Simulation summary

We ran r2SCAN+rVV10//rev-vdW-DF2 on loss of one O atom from adsorbed MoOCl to the surface, forming MoCl* and O*, on Si-terminated MoSi₂(112) in the tetragonal phase (remark: the same calculation in rev-vdW-DF2 missed its lab check) and found that its transition-state energy relative to the adsorbed reactant is 1.19 eV.
We ran optB88-vdW//rev-vdW-DF2 on the reaction Rh(acac)(CO)2* → Rh(CH3C(O)CHC(CH2)O)(CO)2* + H* on Rh(111) precovered with 23.5 B per nm² (1.57 nm² cell, acac: acetylacetonate) (remark: the same calculation in rev-vdW-DF2 missed its lab check on clean surfaces' barriers; the surface itself rearranges; the layer has a lower arrangement that the search missed; the barrier may be too high, as the path starts above the reactants' lowest state; the search may have missed a lower arrangement of the layer) and found that its transition-state energy relative to the adsorbed reactant is 2.23 eV.
When the reaction Ru(C6H6)(chd)* → Ru(cyclo[CH2CHCHCHCHCH])(C6H6)* + H* on Ru/Si-terminated CsCl-type RuSi(110) (chd: 1,3-cyclohexadiene) is calculated with RPBE//rev-vdW-DF2 (remark: the reactant is unbound in this method, so this means little; the top lies below the separated reactants or products), the transition-state energy relative to the adsorbed reactant is 0.45 eV.
We ran r2SCAN+rVV10//rev-vdW-DF2 on the reaction CH3NH* → CH2NH* + H* on Sc/Si-terminated ScSi(010) (axes c < a < b) (remark: the same calculation in rev-vdW-DF2 missed its lab check) and found that its transition-state energy relative to the adsorbed reactant is 1.39 eV.
When the reaction Mo(N(CH3)2)4* → Mo(N(CH3)2)3* + N(CH3)2* on Mo(110) precovered with 3.4 N(CH3)2 per nm² (1.75 nm² cell) is calculated with RPBE//rev-vdW-DF2 (remark: the reactant is unbound in this method, so this means little), the transition-state energy relative to the adsorbed reactant is 0.35 eV.
We ran RPBE//rev-vdW-DF2 on the surface reaction CH₃C(CH₂)NH₂_ads → CH₃C(CH)NH₂_ads + H_ads on single-crystal Co(0001) and found that its transition-state energy relative to the adsorbed reactant is 0.49 eV and its E_TS relative to the gas-phase reactant is 0.36 eV.
When CO* → C* + O* on Ru(101̄1) is calculated with RPBE//rev-vdW-DF2, the transition-state energy relative to the adsorbed reactant is 1.73 eV and the E_TS relative to the gas-phase reactant is 0.10 eV.
When the reaction Al(CH3)2(Cp)* → Al(CH3)(Cp)* + CH3* on Al/Sc-terminated Al3Sc(111) is calculated with r2SCAN+rVV10//rev-vdW-DF2 (remark: the same calculation in rev-vdW-DF2 missed its lab check), the transition-state energy relative to the adsorbed reactant is 0.43 eV and the E_TS relative to the gas-phase reactant is -0.99 eV.
We ran r2SCAN+rVV10//rev-vdW-DF2 on the elementary step SiHCl* → SiH* + Cl* over the silicon-terminated (021) facet of C49-phase TiSi₂ (axis convention a < c < b) (remark: the same calculation in rev-vdW-DF2 missed its lab check) and found that its transition-state energy relative to the adsorbed reactant is 0.38 eV.
When the dissociation step *Al(C₂H₅)F → *AlF + *C₂H₅ on the (110) facet of RhAl terminated by both Al and Rh is calculated with optB88-vdW//rev-vdW-DF2 (remark: the same calculation in rev-vdW-DF2 missed its lab check), the transition-state energy relative to the adsorbed reactant is 0.69 eV.
We ran rev-vdW-DF2 on splitting of chemisorbed TaHBr₄ into adsorbed TaBr₄ and a hydrogen adatom on Al-terminated Al₃Ta(110) (remark: this method missed its lab check) and found that its transition-state energy relative to the adsorbed reactant is 0.51 eV.
We ran RPBE//rev-vdW-DF2 on the reaction CoH(PF3)2* → Co(PF3)2* + H* on Al/Co-terminated CoAl(110) (remark: the saddle has no imaginary mode on a rigid slab) and found that its transition-state energy relative to the adsorbed reactant is 0.30 eV.
We ran RPBE//rev-vdW-DF2 on the elementary step *Al(CH₃CH(CH₂)CH₃) → *Al + *CH₃CH(CH₂)CH₃ on the Al termination of RuAl(100) and found that its transition-state energy relative to the adsorbed reactant is 0.23 eV.
When the reaction HMe-amd* → Me-amd* + H* on Ni(111) (HMe-amd: N,N'-dimethylacetamidine, Me-amd: N,N'-dimethylacetamidinate) is calculated with rev-vdW-DF2 (remark: this method missed its lab check), the transition-state energy relative to the adsorbed reactant is 0.58 eV and the E_TS relative to the gas-phase reactant is -1.04 eV.
We ran rev-vdW-DF2 on the reaction SiN(CH3)2* → N(CH3)2* + Si* on Si-terminated IrSi(011) (axes b < a < c) (remark: this method missed its lab check) and found that its transition-state energy relative to the adsorbed reactant is 0.20 eV.
When the reaction CH3C(CH2)NCH* → CH3C(CH)NCH* + H* on Si-terminated CoSi2(111) is calculated with optB88-vdW//rev-vdW-DF2 (remark: the same calculation in rev-vdW-DF2 missed its lab check), the transition-state energy relative to the adsorbed reactant is 0.51 eV.